- Na3Mn2BiO6 (C2/m, #12): PBEsol calculated band gap E_g 1.07 eV
- Al3N2P (Cmc21): evGW0@PBEsol calculated band gap E_g 3.81 eV
- K4IrS4 (C2/m): TASK (remark: not the ground state) calculated band gap E_g 0.25 eV
- C14H14N4S4 (P-1): HISS calculated minimum direct energy gap 1.014 eV